With SCAN+rVV10, we obtain for Ga2O2ClBr (Pmm2) a theoretical energy gap of 3.19 eV. With HSE06 hybrid DFT, we obtain for In3Ga4P6As (Cm, monoclinic) ((100) plane strained biaxially by -2.25%, remaining dimensions unchanged) a theoretical lowest direct band-gap energy E_dir of 2.050 eV. Calculations on Sr2Cu2O5 (Pbam, orthorhombic) (under uniaxial strain of -1% in the [001] direction) with HSE06 hybrid DFT yield a volume per atom of 12.3 Å3/atom. Calculations on Sn4SSe3 (C2/m, monoclinic) with r2SCAN meta-GGA yield a volume per atom of 26.6 Å3/atom. Calculations on Y2FeO4 (I4/mmm, tetragonal) with DFT-LDA yield a near-Fermi-level density of states (DOS, window half-width ≈ 0.2 eV) of 0.284 states/eV per atom, a near-EF spin polarization of -65.88 % and a largest on-site spin moment of 2.026 Bohr magnetons. With HSE06+BSE, we obtain for H3Se2 (P1, triclinic) (under an applied pressure of 3 GPa) an Eb (lowest direct exciton) of 0.754 eV and a refractive index at λ = 589 nm from the Bethe–Salpeter equation of 2.675. With HSE06+D3, we obtain for C6H8N10O10 (P-1, triclinic) (under biaxial strain of -0.5% in the (001) plane) a theoretical lowest direct band-gap energy E_dir of 3.593 eV, a strain energy Es of 0.030 meV/atom and a direction-averaged in-plane stress σip (positive for tension) of -0.114 GPa. Calculations on HfTi2SiO8 (Pmmn, orthorhombic) with HSE06 hybrid DFT yield a theoretical energy gap of 3.33 eV.